formula & space group & method & bulk elastic modulus [GPa] \\
\hline
Ni$_{8}$ScB$_{15}$O$_{32}$ & P1 & r²SCAN+U & 197 \\
PdPt$_{2}$Sb$_{2}$ & R$\bar{3}$m & r²SCAN+rVV10 & 144 \\
NaScP$_{2}$S$_{6}$ & P$\bar{3}$1c & DFT-r2SCAN & 18 \\
GeSi2O6 & C2 & DFT-r2SCAN & 42 \\
Y12Cu5In & Immm & DFT-r2SCAN & 56 \\
tricalcium diphosphide & C2/m & r²SCAN+rVV10 & 44 \\
Bi$_{3}$O$_{3}$S & R$\bar{3}$ & r²SCAN+rVV10 & 39 \\
Ti$_{2}$Rh$_{5}$Al & Pbam & DFT-r2SCAN & 231 \\
SrRh$_{2}$Al$_{3}$ & Cmcm & DFT-r2SCAN & 100 \\
ScCu$_{3}$ & I4/mmm & DFT-r2SCAN & 120 \\
Lu7InW8O32 & C2 & r²SCAN+U & 168 \\
Ti$_{8}$N$_{5}$ & P$\bar{4}$m2 & DFT-PBEsol & 222 \\
Ti$_{4}$CuO$_{2}$ & Cmcm & DFT-r2SCAN & 193 \\
Cs$_{2}$SiS$_{3}$ & C2/m & DFT-r2SCAN & 16 \\
Ti$_{3}$CBi & Pm$\bar{3}$m & r²SCAN+rVV10 & 138 \\
Sc6N5H & C2/m & DFT-r2SCAN & 177 \\